- amorphous SiO$_2$ film surface with an areal OH density of 4.1/nm², reaction Mo(cht)(CO)3 → Mo(cht)(CO)2* + CO (Mo(cht)(CO)3 = tricarbonyl(cycloheptatriene)molybdenum) at a full inhibitor layer of bis(dimethylamino)dimethylsilane (bound by SiMe2(NMe2)2 + H* → SiC4H12N* + C2H7N; 2.1 per nm²), less one molecule per cell,, slab cell with a surface area of 1.45 nm²: HSE06-D3(BJ)//r²SCAN+rVV10 (remark: not checked against measurements; one patch of a glass that a learned potential made; the reference layer relaxed to a lower form; the slab has a lower form) ΔE$_{rxn}$ (separated reactants → adsorbed products) 0.75 eV
- interstitial H in amorphous In-Ga-Zn oxide (In:Ga:Zn = 4:1:1), 174-atom sample no. 3, Fermi level at the conduction band minimum, against ½H2: HISS (remark: a learned potential made the glass; not checked against measurements) formation energy at the most stable site in charge state +1 -0.64 eV, defect formation energy at the lowest-energy site (q = -1, only the hydride counted for q = -1) 0.26 eV, formation energy of a hydroxyl with two nearby trapped electrons at the most stable site in charge state -1 -0.28 eV
- Mo(NH$_2$)Br$_2$*-to-Mo(HBr)(NH)Br* conversion on Mo/N-terminated beta-Mo$_2$N(001): harmonic transition-state theory on RPBE//rev-vdW-DF2 (remark: the program warned about an electronic state; only an estimate, as no saddle converged) log10 k$_r$ (s⁻¹) for the reverse reaction at 300 °C 7.6
- Ge(100)-(2×1)-H phase with all dimers doubly occupied as H–Ge–Ge–H, band of the rock of CH3 bonded to N (mixed with the rock of CH3 bonded to C; the lower in wavenumber of 2 such; 4 modes per cell) at the reacting site after the step Ge-H* + Hf(NEtMe)4 → Ge-Hf(NEtMe)3* + HNEtMe, A$_{cell}$ = 1.3 nm²: r²SCAN+rVV10 (remark: the product may have lower forms) relative weight of the specified vibration in the band 61 %
- gas-phase fragmentation of the PO$_2$Cl⁻ anion to Cl⁻ and neutral PO$_2$: ωB97M-V//ωB97X-D3(BJ) (remark: not checked against measurements) reaction energy for dissociation at 0 K 2.01 eV
- B2 ScAl (space group Pm$\bar{3}$m, no. 221): RPBE//rev-vdW-DF2 (remark: not checked against measurements) ΔG$_f$(200 °C), harmonic approximation -0.416 eV/atom, ΔG$_f$(300 °C), harmonic approximation -0.413 eV/atom, ΔG$_f$(400 °C), harmonic approximation -0.409 eV/atom
- amorphous InGaZnO4 of low density (5.53 g/cm³), O atom (bonded to 1 In, 1 Ga and 1 Zn; 3.18 Å from the defect) at an O vacancy holding two H (charge 0; as two H on metals; the missing O was bonded to 3 In and 1 Ga; nearest metals Ga at 1.9 Å, In at 2.3 Å, In at 2.4 Å, In at 2.8 Å and In at 3.6 Å): HSE06 on r²SCAN geometries (remark: such values missed their lab check; a learned potential made the glass; includes a lasting rearrangement of the glass) C_Q(¹⁷O) 4.36 MHz
- the gas-phase dissociation Mo(O)HCl → MoHCl + O: CCSD(T)//ωB97X-D3(BJ) (remark: not checked against measurements; some of this molecule's thresholds have a large triples correction) bond cleavage energy at 0 K 6.81 eV
- baddeleyite-type hafnium(IV) oxide, C in an interstitial position, charge +1, C1 symmetry, local vibrational mode: the 2nd highest of 2, an asymmetric O-C-O stretch: DFT (r2SCAN) mode kinetic energy fraction on the defect C 0.57, mode kinetic energy fraction on O at 1.43 Å from the defect's C 0.17, mode kinetic energy fraction on O at 1.42 Å from the defect's C 0.12
- wurtzite AlN (space group P63mc), Ir on Al's site, charge +2, no free-carrier scattering, 1e20 defects/cm³, 300 K, relaxation-time approximation: HSE06 (partly with r²SCAN force constants) + T-matrix and Boltzmann transport (remark: the same calculation in r2SCAN missed its lab check on dopants that give free carriers; the defect's scattering is probably a little low; from a small supercell, whose images affect the defect strongly) ν at 50% cumulative κ$_L$ 6.7 THz, phonon mean free path Λ corresponding to a normalized cumulative thermal conductivity of 50% 47 nm
- moly disilicide (space group I4/mmm, no. 139), (001)-oriented surface, outer planes as cut: Si/Mo/Si/Si at depths of 0.0/1.3/2.6/3.9 Å, axes: 3.2 × 3.2 × 7.9 Å: optB88-vdW//rev-vdW-DF2 (remark: not checked against measurements) surface formation energy 2.27 J/m²
- O_i near the a-Al$_2$O$_3$/a-InGaZn$_4$O$_7$ interface, 7.0 Å into the amorphous InGaZn4O7 from interface 2, bonded to 1 In + 3 Zn at charge +2, bonded to 1 Ga + 2 In + 1 Zn at charge -2: HISS (remark: one site in one model; a metastable level in HSE06; the defect moves or rebonds away from this site; not converged with the cell's size; the same calculation in HSE06 missed its lab check) Fermi level above the amorphous InGaZn$_4$O$_7$ VBM at which charge states -1 and -2 have equal formation energy 1.47 eV
- rutile MgF2 (space group P42/mnm), Sb on Mg's site: r²SCAN with HSE06 band edges (remark: an unsure finite-size correction; the host's gap may be too narrow) trap level E$_t$ − E$_v$ (+2/+3) 1.83 eV, trap depth E$_c$ − E$_t$ (+2/+3) 7.64 eV, trap level E$_t$ − E$_v$ (+1/+2) 2.08 eV, trap depth E$_c$ − E$_t$ (+1/+2) 7.38 eV, trap level E$_t$ − E$_v$ (-3/-2) 9.01 eV, trap depth E$_c$ − E$_t$ (-3/-2) 0.46 eV
- gaseous Sn(allyl)Me3, name: (allyl)trimethyltin: PBE0-D3(BJ)//ωB97X-D3(BJ) (remark: not checked against measurements; the ion is at best metastable) adiabatic electron affinity -0.39 eV, vertical electron detachment energy of the anion 0.79 eV
- substitutional Se on the S site of freestanding single-layer Janus WSSe (2H phase): hybrid DFT (HSE06) (remark: not checked against measurements) formation energy of the neutral defect relative to solid Se and α-S 0.34 eV
- gas-phase dissociative electron attachment e⁻ + BMe2(OiPr) → BMe2⁻ + OiPr: PBE0-D3(BJ)//ωB97X-D3(BJ) (remark: not checked against measurements) 0 K thermochemical limit for the reaction 5.77 eV
- SiCl$_3$N(C(CH$_3$)(NCH$_3$))(CH$_3$)* → SiCl$_2$N(C(CH$_3$)(NCH$_3$))(CH$_3$)* + Cl* on the Si-terminated NiSi$_2$(111) surface: harmonic transition-state theory on RPBE//rev-vdW-DF2 (remark: the saddle is mainly another motion than the bond's breaking) 300 °C reverse rate constant per site at unit coverages, log10(k/s⁻¹) -1.3, log10 of the reaction probability per incident gas molecule at 300 °C -19.4
- amorphous Al$_2$O$_3$ film surface with an areal OH density of 7.2/nm², reaction O-H* + Mo(MeCp)(CO)2(NO) → O-Mo(CO)2(NO)* + MeCpH (Mo(MeCp)(CO)2(NO) = dicarbonyl(methylcyclopentadienyl)(nitrosyl)molybdenum) at a full inhibitor layer of acetylacetone (enol) (bound by Hacac + OH* → C5H7O2* + H2O; 3.6 per nm²), less one molecule per cell,, cell footprint 1.11 nm², gas pressure set to 10 Pa: transition-state theory on r²SCAN+rVV10 (remark: not checked against measurements; one patch of a glass that a learned potential made; the slab has a lower form; with estimated vibrations) activation energy of the reaction from the adsorbed state, from the local Arrhenius slope at 250 °C 1.70 eV, log10(A / s⁻¹) for the reaction from the adsorbed state at 250 °C 11.7, base-10 logarithm of the unimolecular rate constant from the adsorbed state in s⁻¹ at 250 °C -4.7, log10 of the backward rate constant (s⁻¹) at 250 °C 8.4, log10 of the reactive uptake coefficient at 250 °C -17.2
- gas-phase reaction TiCl4(NMe3) → TiCl4 + NMe3: r²SCAN-D4//PBE0-D3(BJ) (remark: not checked against measurements) bond dissociation energy at 298 K (as an enthalpy) 62.9 kJ/mol
- vacancy-compensated Y-doped Pca2₁ HfO$_2$, Y on 6.25% of cation sites and vacancies on 1.56% of O sites, no applied stress, one SQS realization with cell contents Hf$_{30}$Y$_2$O$_{63}$: hybrid DFT (HSE06) (remark: not checked against measurements) Hill bulk modulus, B$_H$ 212 GPa, Hill average of the shear modulus, μ$_H$ 108 GPa
- bare monoclinic ZrO2(-111), reaction Zr(Me2amd)2* + H(Me2amd)(g) → Zr(Me2amd)3* + H* (on O) (Me2amd = N,N'-dimethylacetamidinate) at a top Zr atom (originally bonded to 6 O), 1.33 nm² cell: r²SCAN+rVV10 (remark: not checked against measurements; a state may be metastable; crowded by its periodic images; the last uptake includes an O atom's return to its site) ligand uptake energy (negative = exothermic) -0.63 eV
- Au_4 cluster on monolayer WSe$_2$, minimum-energy surface-parallel geometry: r²SCAN+rVV10 shortest intracluster Au–Au distance 2.66 Å, closest contact with a surface Se atom 2.55 Å, Q$_{Bader}$ of the cluster -0.16 e, total Hirshfeld spin moment of the cluster 0.0 μB, E$_{adh}$ (vs. isolated cluster at its as-adsorbed geometry, positive if bound) 1.58 eV
- amorphous mixed oxide of indium, gallium and zinc in the atomic proportions 4:2:3, O atom (bonded to 1 In, 1 Ga and 1 Zn; 3.47 Å from the defect) at an O vacancy (charge 0; the missing O was bonded to 2 In and 2 Zn; nearest metals In at 2.1 Å, Zn at 2.1 Å, Zn at 2.6 Å, In at 3.2 Å and In at 3.5 Å): DFT (r2SCAN) (remark: such values missed their lab check; a learned potential made the glass; it may ionize in a larger cell; includes a lasting rearrangement of the glass) C_Q(¹⁷O) 4.80 MHz, EFG asymmetry parameter η 0.20
- amorphous Si3N4 with 4.3 F and 4.3 NH per nm², band of the Si-F stretch of F bonded to Si (the lower in wavenumber of 2 such; 4 modes per cell), 1.2 nm² cell: rev-vdW-DF2 (remark: not checked against measurements; one small patch, and a learned potential made the glass; less sure, as it couples to atoms that were held) out-of-plane IR intensity per cell 75 km/mol